DFT results

[r2SCAN] K6NaMg7H8F13 (P4mm, #99): calculated electronic band gap = 3.73 eV
[HSE06] CuAu-ordered GaAlAs2: calculated electronic band gap = 1.82 eV
[HSE06] ScHO (F-43m, #216): calculated electronic band gap = 4.33 eV
[optB86b-vdW] Pb2As (P-3m1, #164): calculated electronic band gap = 0.00 eV
[DD-r2SCANH with spin-orbit coupling] LiGaTi2O6 (P-31m, #162): calculated electronic band gap = 4.20 eV
[r2SCAN] CaC6 (R-3m, #166): calculated electronic band gap = 0.00 eV; vs experiment: band gap = 0 eV (a metal, no gap)
[HSE06] CaOs3PtSb12 (R-3, #148): calculated electronic band gap = 0.43 eV
[HSE06] (NO)(PF6) (I213, #199): calculated electronic band gap = 4.75 eV